Computed values

Formula, Space group, Case, Method, net spin moment [μ_B/atom]
FeAgNi, I4mm, on the lattice of FeRhNi, PBEsol+SOC, 1.0